First-principles data

Formula	Space group	System	Functional	Remark	Result
Si0.5Ge0.5(100)-(2×1), with one H on each dimer atom	-	Ta atom (bonded to H and 5 Cl) of intact adsorbed TaCl5, coverage 0.82 per nm²	r²SCAN+rVV10	one random arrangement of the alloy	bond length Ta-H 1.99 Å; shortest bond length Ta-Cl 2.26 Å; longest bond length Ta-Cl 2.34 Å; height above the adsorbate-free surface's top heavy atom 3.2 Å
aqueous cleavage of the Si-P bond of SiH2(OH)-PH2 (a cluster model of phosphorus-doped silicon) by HF2⁻ with NH4⁺	-	explicit solvation by 3 extra waters, 1 molar etchant in preassociated form, associative channel	PBE0-D3(BJ)/SMD//B3LYP-D4	this method missed its lab check	Gibbs energy of the reactant complex relative to the separated reactants (25 °C) 16.6 kJ/mol; Gibbs energy of the first transition state relative to the separated reactants (Si-F forms and 2 H transfers, 25 °C) 53.6 kJ/mol; Gibbs energy of the intermediate relative to the separated reactants (adduct, 25 °C) 37.6 kJ/mol; Gibbs energy of the second transition state relative to the separated reactants (Si-P breaks and 2 H transfers, 25 °C) 47.7 kJ/mol; Gibbs energy of the product complex relative to the separated reactants (25 °C) -58.7 kJ/mol
amorphous In-Ga oxide (In:Ga = 1:2)	-	Ga atom (bonded to 4 O; 3.76 Å from the defect) at an O vacancy (charge +2; the missing O was bonded to 2 In and 1 Ga; nearest metals In at 2.1 Å, Ga at 2.2 Å, In at 2.5 Å, In at 2.9 Å and In at 3.1 Å)	r2SCAN	such values missed their lab check; a learned potential made the glass; includes a lasting rearrangement of the glass	quadrupole coupling C_Q of ⁷¹Ga -17.2 MHz; field-gradient asymmetry η 0.76
gaseous Mg(iPr)2⁻	-	doublet, anion of: diisopropylmagnesium	ωB97X-D3(BJ)	-	Mg-C distance (center to ligand) 2.173 Å; C-Mg-C angle 115 degrees
Be	P63/mmc	in tension along [10-10], other stresses relaxed	r2SCAN	-	true tensile stress (at 15% tensile strain) 31.1 GPa; true tensile stress (at 17.5% tensile strain) 32.3 GPa; true tensile stress (at 20% tensile strain) 32.7 GPa; true tensile stress (at 22.5% tensile strain) 32.6 GPa; true tensile stress (at 25% tensile strain) 32.1 GPa; true tensile stress (at 27.5% tensile strain) 31.4 GPa
hydroxyl-covered monoclinic HfO2(001) with a bridging OH density of 7.6 × 10¹⁴ cm⁻²	-	C atom (bonded to O and 2 C; one of 2 alike) of intact adsorbed acetylacetone (enol), adsorbed at a surface density of 0.95 × 10¹⁴ per cm²	r²SCAN ΔSCF on r²SCAN+rVV10 geometries	its lab check passed, but had no case like this; at best metastable, as a reacted form is lower; less sure, as electrons probably drifted into a level that the hole pulls down	core-level C 1s binding energy (from the vacuum level of the adsorbate-free surface, calibrated to one measured line) 292.50 eV
baddeleyite (ZrO2)	-	Ta-vacancy pair (Ta_Zr–v_O), charge 0, spin 1/2, on the O site with 4 Zr at a mean 2.21 Å, about C1 symmetry, nucleus: O with 1 Ta at 2.04 Å and 2 Zr at 2.07 to 2.15 Å, 2.04 Å from the atom with the most spin	r²SCAN on HSE06 geometries	in a test radical the isotropic part was over 25% off the all-electron value	isotropic ¹⁷O hyperfine coupling a -4.29 MHz; axial ¹⁷O hyperfine coupling b (A∥ = a + 2b) -4.18 MHz
a shorted capacitor of wurtzite Al0.67Sc0.33N (0001) between Pt(111) electrodes	-	8 cation planes thick, ordered alloy with zigzag chains of the rarer cation, fcc Pt strained to fit the film, abrupt single-domain model, polarized from bottom to top, with one added N atom in the layer of cation plane 6 from the bottom, one per 55 Å², neutral cell, planes counted from the interface that the polarization points away from	r²SCAN+rVV10	not checked against measurements	defect-induced band shift relative to the Fermi level in cation plane 1 0.02 eV; defect-induced band shift relative to the Fermi level in cation plane 2 0.02 eV; defect-induced band shift relative to the Fermi level in cation plane 3 0.03 eV; defect-induced band shift relative to the Fermi level in cation plane 4 0.12 eV; defect-induced band shift relative to the Fermi level in cation plane 5 0.14 eV; defect-induced band shift relative to the Fermi level in cation plane 6 0.06 eV